Calculations on non-polar orthorhombic (Pbcn) ZrO2 with N on 3.12% of the anion sites and Cl on 3.12% of the anion sites (supercell of Zr32O60N2Cl2, σij = 0 for all components) with r²SCAN (remark: not checked against measurements) yield a pseudocubic lattice parameter, shortest axis of 5.039 angstrom, a second-longest pseudocubic lattice parameter of 5.256 angstrom and a largest pseudocubic lattice parameter of 5.728 angstrom.

Calculations on an interstitial Pt atom in rhombohedral YOF with r²SCAN yield a Bader charge on Pt for defect charge state q = +4 of 1.32 e, a Bader charge on Pt for defect charge state q = +3 of 0.99 e, a Bader charge on Pt for defect charge state q = +2 of 0.70 e and a Bader charge on Pt for defect charge state q = 0 of -0.07 e.

With HSE06, we obtain for H_i in the interfacial region of Si3N4 on Si(111) (z = 0.6 Å into a-Si3N4 (z = 0 at interface 1), nearest bonded atoms 1 N at q = +1 and 1 Si at q = -1) (remark: one site in one model; its depth differs with its charge) a total spin moment in charge state +1 of 0.00 μ_B, a length of the shortest bond formed by the H atom, with N, charge state +1 of 1.013 angstrom and an IAO charge of the H atom, charge state +1 of 0.32 e.

Calculations on a defect pair of Al at the Y position and Ge at the Y position in C-type Y2O3 (charge +1, on the Y site with 6 O at 2.28 Å and the Y site with 6 O at 2.25 to 2.33 Å, atom: Ge with 4 O at 1.78 to 1.83 Å, part of the defect) with PBEsol ΔSCF on r²SCAN geometries (remark: such values missed their lab check) yield a ΔEB(Ge 2p) relative to Ge_Y (q = +1) of -0.17 eV.